Computed values

We ran DFT (r2SCAN) on BaYGa (P4/nmm, #129) and found that its density of states at the Fermi energy is 0.21 per eV per atom.